Calculated properties

Calculations on Fe₃Co₄Rh in P4/mbm with r²SCAN yield a V/N of 11.8 Å^3/atom.